Simulation summary

## Mo (110), bare, reaction [C4H4N]* + Mo(CO)6 → [C4H4N]Mo(CO)5* + CO at a full inhibitor layer of pyrrole (bound by pyrrole → C4H4N* + ½ H2; 4.6 per nm²), 1.54 nm² supercell
r²SCAN+rVV10 results
remark: not checked against measurements
apparent activation energy relative to the separated reactants: 0.43 eV
activation barrier from the adsorbed state: 1.03 eV
final-state energy with products adsorbed, relative to reactants at infinite separation: -0.10 eV
net reaction energy with reactants and products at infinite separation: -0.08 eV

## amorphous SiO2 with 4.1 OH/nm², reaction [C5H9O2]* + Ru(tmm)(CO)3 → [C5H9O2]Ru(tmm)(CO)2* + CO (Ru(tmm)(CO)3 = tricarbonyl(trimethylenemethane)ruthenium) at a full inhibitor layer of pivalic acid (bound by tBuCOOH + OH* → C5H9O2* + H2O; 2.8 per nm²), less one molecule per cell,, 1.45 nm² supercell
ωB97M-V//r²SCAN+rVV10 results
remark: not checked against measurements; an unconfirmed saddle; one patch of a glass that a learned potential made; the slab has a lower form
apparent activation energy relative to the separated reactants: 0.89 eV
activation barrier from the adsorbed state: 1.65 eV

## amorphous HfO2 with 6.7 OH/nm², reaction O-H* + HfI4 → O-HfI3* + HI at a full inhibitor layer of aniline (bound by aniline + OH* → C6H6N* + H2O; 4.2 per nm²), less one molecule per cell,, 1.19 nm² supercell
optB88-vdW//r²SCAN+rVV10 results
remark: not checked against measurements; one patch of a glass that a learned potential made
apparent activation energy relative to the separated reactants: 0.26 eV
activation barrier from the adsorbed state: 1.14 eV
increase in TS energy caused by the inhibitor, relative to the uninhibited surface, each at its best site: 2.24 eV
final-state energy with products adsorbed, relative to reactants at infinite separation: -0.42 eV
net reaction energy with reactants and products at infinite separation: -0.94 eV

## amorphous Al2O3 with 7.2 OH/nm², reaction Mo(CO)6 → Mo(CO)5* + CO at a full inhibitor layer of bis(dimethylamino)dimethylsilane (bound by SiMe2(NMe2)2 + H* → SiC4H12N* + C2H7N; 1.8 per nm²), less one molecule per cell,, 1.11 nm² supercell
optB88-vdW//r²SCAN+rVV10 results
remark: not checked against measurements; an unconfirmed saddle; one patch of a glass that a learned potential made; the slab has a lower form
apparent activation energy relative to the separated reactants: 0.16 eV
activation barrier from the adsorbed state: 1.09 eV

## Ru (0001), bare, reaction MoO2Cl2 → MoO2Cl* + Cl* at a full inhibitor layer of acetylacetone (enol) (bound by Hacac → C5H7O2* + ½ H2; 2.5 per nm²), 1.57 nm² supercell
optB88-vdW//r²SCAN+rVV10 results
remark: not checked against measurements; the top may be a constrained point on the way into the layer
apparent activation energy relative to the separated reactants: -0.57 eV

## bare TiN(100), reaction [C6H13S]* + Ru(EtCp)2 → EtCp* + [C6H13S]Ru(EtCp) (Ru(EtCp)2 = bis(ethylcyclopentadienyl)ruthenium) at a full inhibitor layer of hexanethiol (bound by HexSH → C6H13S* + ½ H2; 5.6 per nm²), 1.78 nm² cell
r²SCAN+rVV10 results
remark: not checked against measurements; a surface atom is drawn up, over an unknown barrier; from a constrained structure, not a true saddle; its electronic state is in doubt
apparent activation energy relative to the separated reactants: 10.20 eV
activation barrier from the adsorbed state: 10.68 eV

## bare Cu(111), reaction Hf(NEtMe)4 → Hf(NEtMe)3* + NEtMe* (Hf(NEtMe)4 = tetrakis(ethylmethylamido)hafnium) at a full inhibitor layer of acetylacetone (enol) (bound by Hacac → C5H7O2* + ½ H2; 2.7 per nm²), less one molecule per cell,, 1.48 nm² cell
optB88-vdW//r²SCAN+rVV10 results
remark: not checked against measurements; an unconfirmed saddle; the inhibitors move aside, over an unknown barrier
apparent activation energy relative to the separated reactants: 0.01 eV
activation barrier from the adsorbed state: 1.45 eV
increase in TS energy caused by the inhibitor, relative to the uninhibited surface, each at its best site: 1.11 eV

## Si(100)-(2×1) passivated with one Cl per dimer atom (two per dimer), etch step (*Ge)(*Si)SiCl2 + Cl(g) → (*Si)SiCl3 + *Ge• (Cl• breaking the Si-Ge back bond, from the Si side; once the site has reacted with 1 Cl2; Ge in place of one of the site's Si neighbours), 1.18 nm² surface cell
r²SCAN+rVV10 results
remark: this method missed its lab check on barriers; includes the strain of a crowded layer; semilocal DFT tends to lower or remove radicals' barriers; without the halogen atom's spin-orbit coupling
E_TS relative to the separated reactants: -0.36 eV

## Co (0001), bare, reaction [C6H5N]H* + Hf(NMe2)4 → [C6H5N]Hf(NMe2)3* + HNMe2 (Hf(NMe2)4 = tetrakis(dimethylamido)hafnium) at a full inhibitor layer of aniline (bound by aniline → C6H6N* + ½ H2; 2.0 per nm²), less one molecule per cell,, 1.47 nm² supercell
rev-vdW-DF2//r²SCAN+rVV10 results
remark: not checked against measurements
apparent activation energy relative to the separated reactants: -0.43 eV
activation barrier from the adsorbed state: 0.62 eV
final-state energy with products adsorbed, relative to reactants at infinite separation: -1.30 eV
net reaction energy with reactants and products at infinite separation: -0.82 eV

## amorphous Si3N4 with 4.3 NH2 and 4.3 NH per nm², reaction N-H* + Hf(MeCp)2Me2 → N-Hf(MeCp)2Me* + CH4 (Hf(MeCp)2Me2 = dimethylbis(methylcyclopentadienyl)hafnium) at a full inhibitor layer of acetic acid (bound by AcOH + NH2* → C2H3O2* + NH3; 4.3 per nm²), 1.16 nm² cell
optB88-vdW//r²SCAN+rVV10 results
remark: not checked against measurements; its edge-sharing tetrahedra may be unusually reactive; one patch of a glass that a learned potential made; the slab has a lower form
apparent activation energy relative to the separated reactants: 1.52 eV
activation barrier from the adsorbed state: 2.73 eV
increase in TS energy caused by the inhibitor, relative to the uninhibited surface, each at its best site: 1.51 eV

## amorphous AlN, reaction Al-N + H2 → Al-H + H-N of one molecule with one Al-N bond, at one 1.79 Å bond picked for a low product, with the attacked Al bonded to 4 N, and the leaving N to 3 Al at angles of 107° and 136° to the bond
rev-vdW-DF2 on r²SCAN+rVV10 geometries results
remark: barely checked against measurements; a learned potential made the glass; probably about 0.2 eV too low, to judge by coupled cluster on molecules; the search is unsure in glasses with a metal; the attacked bond doesn't fully break
barrier height ΔE‡ relative to the infinitely separated molecule and glass: 1.77 eV
activation barrier ΔE‡ referenced to the molecule's most stable precursor state at the bond: 0.54 eV

## W (110), bare, reaction Hf(NMe2)4 → Hf(NMe2)3* + NMe2* (Hf(NMe2)4 = tetrakis(dimethylamido)hafnium) at a full inhibitor layer of 2,2,6,6-tetramethyl-3,5-heptanedione (enol) (bound by Hthd → C11H19O2* + ½ H2; 1.3 per nm²), 1.48 nm² supercell
rev-vdW-DF2//r²SCAN+rVV10 results
remark: not checked against measurements
apparent activation energy relative to the separated reactants: 1.00 eV
activation barrier from the adsorbed state: 1.72 eV
increase in TS energy caused by the inhibitor, relative to the uninhibited surface, each at its best site: 4.00 eV
final-state energy with products adsorbed, relative to reactants at infinite separation: 0.33 eV

## phosphosilicate glass (P/Si molar ratio 0.125, simulated as Si32P4O74), reaction P=O + HF → P(F)-OH of one molecule with one P=O bond, minimum over the sampled bonds of this type
rev-vdW-DF2 on r²SCAN+rVV10 geometries results
remark: barely checked against measurements; the glass is a bond-switching model; probably about 0.2 eV too low, to judge by coupled cluster on molecules
barrier height ΔE‡ relative to the infinitely separated molecule and glass: 0.01 eV

## hydroxylated monoclinic ZrO2(-111), with 4.5 bridging OH per nm², reaction Ru(tmm)(CO)3 → Ru(tmm)(CO)2* + CO (Ru(tmm)(CO)3 = tricarbonyl(trimethylenemethane)ruthenium) at a full inhibitor layer of butanethiol (bound by BuSH + OH* → C4H9S* + H2O; 3.0 per nm²), 1.33 nm² cell
r²SCAN+rVV10 results
remark: not checked against measurements; an unconfirmed saddle
apparent activation energy relative to the separated reactants: 1.08 eV
activation barrier from the adsorbed state: 1.91 eV
increase in TS energy caused by the inhibitor, relative to the uninhibited surface, each at its best site: 0.38 eV

## organosilicate glass (SiCOH) with one methyl group to each Si (modelled as Si22C22O33H66), reaction Si-CH3 + H2 → Si-H + CH4 of one molecule with one Si-CH3 bond, at one 1.85 Å bond picked as typical, with the attacked Si bonded to 3 O and 1 C, and the leaving C to 3 H and 1 Si at angles of 110°, 111° and 112° to the bond
r²SCAN+rVV10 results
remark: barely checked against measurements; the glass is a bond-switching model; other bonds change too; probably about 0.2 eV too low, to judge by coupled cluster on molecules
barrier height ΔE‡ relative to the infinitely separated molecule and glass: 3.03 eV
activation barrier ΔE‡ referenced to the molecule's most stable precursor state at the bond: 3.01 eV

## p-OSG (SiCOH) with 2 CH3 per 3 Si (cell composition Si27C18O45H54), reaction Si-CH3 + NH3 → Si-NH2 + CH4 of one molecule with one Si-CH3 bond, attack on Si bonded to 3 O and 1 C, cleaving one typical 1.83 Å bond to C that carries 3 H and 1 Si, at 110°, 110° and 112° to that bond
rev-vdW-DF2 on r²SCAN+rVV10 geometries results
remark: barely checked against measurements; the glass is a bond-switching model; probably about 0.2 eV too low, to judge by coupled cluster on molecules
barrier height ΔE‡ relative to the infinitely separated molecule and glass: 1.97 eV
activation barrier ΔE‡ referenced to the molecule's most stable precursor state at the bond: 2.28 eV